{"compound": "Pt₆SiGe", "space_group": "#121", "method": "hybrid DFT (HSE06)", "energy of mixing from Pt3Ge and Pt3Si in the I4/mcm structure [meV/atom]": 2.011}